DFT results

Task: estimate the hybrid DFT (HSE06) result for a (110) film of Ti2NbRu3 (about 9 Å thick ({110} on the underlying cubic axes), with Al for the outermost Ru).
Answer: electron work function 4.51 eV

Q: What does r2SCAN+SOC give for the (10-10) Al$_{3}$ZnNb$_{2}$ surface (P6$_{3}$/mmc) (8.9 Å thick)?
A: The electron work function is 4.22 eV.

Q: What does hybrid DFT (HSE06) give for the (10-11) Au$_{2}$Pd surface (R-3m) (3.7 Å thick) (remark: doubtful)?
A: The electron work function is 4.97 eV.

Task: estimate the HISS result for the (010) CuV$_{3}$ surface (Cmmm) (9.7 Å thick).
Answer: electron work function 4.31 eV

Task: estimate the DFT-PBEsol result for the (10-10) SnMgYb surface (P-62m) (19.5 Å thick).
Answer: electron work function 3.18 eV

Task: estimate the r2SCAN+SOC result for the (001) Ti$_{2}$Zr$_{2}$N$_{3}$ surface (C2/m) (10.2 Å thick).
Answer: electron work function 3.56 eV

Task: estimate the DFT (r2SCAN) result for the (100) AlZn$_{2}$Pt$_{5}$ surface (Pbam) (5.4 Å thick).
Answer: electron work function 4.85 eV

Task: estimate the LAK result for As$_\text{S}$ (4-fold site) in a sheet of HRhS$_{2}$ (1 out of 16) (remark: doubtful).
Answer: electron work function 5.66 eV

Q: What does DFT-PBEsol give for the (11-20) Zn$_{4}$AgAu$_{3}$ surface (R-3m) (11.0 Å thick)?
A: The electron work function is 4.78 eV.

Q: What does HISS give for the (110) MoYRa$_{2}$O$_{6}$ surface (Fm-3m) (6.0 Å thick)?
A: The electron work function is 3.17 eV.

Task: estimate the r2SCAN+SOC result for the (001) ZnZr$_{2}$N surface (Cmcm) (4.4 Å thick).
Answer: electron work function 3.27 eV

Task: estimate the DFT-PBEsol result for the (010) InAg$_{2}$Se$_{2}$S surface (Cc) (12.5 Å thick).
Answer: electron work function 5.64 eV

Task: estimate the DFT (r2SCAN) result for the (11-20) surface of Ir2Cu3Al3 (P3m1) (8.3 Å film).
Answer: electron work function 4.71 eV

Task: estimate the r2SCAN+SOC result for the (110) ZnAgSr$_{2}$ surface (P4/mmm) (5.4 Å thick).
Answer: electron work function 2.57 eV

Q: What does HSE12 give for the (11-20) Al$_{3}$Pd$_{4}$Ti surface (R-3m) (10.9 Å thick)?
A: The electron work function is 4.60 eV.

Q: What does DFT-PBEsol give for the (100) surface of Np2Ni2In (P4/mbm) (3.5 Å film) (remark: not the ground state)?
A: The electron work function is 2.93 eV.

Q: What does DFT-PBEsol give for the (100) Mn$_{3}$B$_{4}$ surface (Immm) (7.3 Å thick)?
A: The electron work function is 4.85 eV.

Task: estimate the DFT (r2SCAN) result for the (010) Pd$_{5}$Te surface (C2/m) (7.9 Å thick).
Answer: electron work function 4.44 eV

Q: What does DFT (r2SCAN) give for the (001) PtZrGe surface (Pnma) (3.8 Å thick)?
A: The electron work function is 3.72 eV.

Task: estimate the DFT (LDA) result for the (10-10) surface of MgZrAl (P-62m) (6.8 Å film).
Answer: electron work function 3.99 eV

Q: What does hybrid DFT (HSE06) give for a (110) film of AlPd (roughly 10 Å in thickness, outermost Al sites occupied by Zn)?
A: The electron work function is 4.19 eV.

Q: What does hybrid DFT (HSE06) give for the (110) NiPt$_{2}$Co surface (Pmm2) (8.6 Å thick)?
A: The electron work function is 4.88 eV.

Q: What does DFT-PBEsol give for the (101) CoTi$_{4}$Ge$_{3}$ surface (I4/mcm) (8.8 Å thick)?
A: The electron work function is 4.15 eV.

Q: What does DFT (r2SCAN) give for the (11-20) Nb$_{3}$TiC$_{3}$ surface (R3m) (7.7 Å thick)?
A: The electron work function is 3.47 eV.